DFT results

compound  symmetry  system  functional  remark  log₁₀ D (D in m²/s) at 100 °C  log₁₀ D (D in m²/s) at 400 °C  log₁₀ D (D in m²/s) at 800 °C  activation energy for diffusion from the Arrhenius slope at 400 °C [eV]
platinum dialuminide (PtAl2)  Fm-3m, no. 225  F hopping between interstitial positions  r²SCAN+rVV10 + harmonic transition-state theory on rescaled r²SCAN geometries and vibrations  not checked against measurements; the lowest interstitial has a host atom off its site, which may take a high barrier to reach; in the undisturbed crystal it would dissolve less, bind to vacancies more strongly and perhaps move faster; an unconverged hop may be higher; reaching this path from the most stable site may cost more  -18.9  -13.8  -11.4  0.85